Computed values

| Crystal | Space group | Case | Theory | Atomic volume [Å3/atom] |
|---|---|---|---|---|
| Cd$_{2}$MgSeTe$_{2}$ | Immm | - | PBEsol | 25.1 |
| Au$_{3}$AgIn$_{3}$Sb$_{2}$ (gold silver indium antimonide) | C222$_{1}$ | - | r2SCAN | 24.0 |
| SrScO$_{3}$ (strontium scandium oxide) | Pm-3m | - | SCAN | 13.8 |
| Ba$_{2}$AuAg$_{3}$Ge$_{4}$ (barium gold silver germanide) | P-4m2 | at 3 GPa | PET-OMat-S (machine-learned potential) | 22.7 |